At the hybrid DFT (HSE06) level, a Si dangling bond (backed by three Si) with P in place of the Si near the interface of nitrided SiO2 on Si(001) (1.4 Å from interface 1 on the Si side) (remark: one site in one model; shallow levels aren't counted) shows a stable charge across the gap of Si of 0.00 e.
According to hybrid DFT (HSE06), a V_O–H complex near the Si(001)/HfSiO4 interface (0.4 Å into the amorphous HfSiO4 from interface 1, the upper (001) face of silicon against HfSiO4) (remark: one site in one model; shallow levels aren't counted) has a stable charge across the gap of Si of 1 e.